compound, space group, theory, conduction-band effective mass [m_e]
ScHfTaO6, P-31c, DFT-PBEsol, 1.12
Hf₃TeS₅, "P31m, No. 157", mTASK, 0.60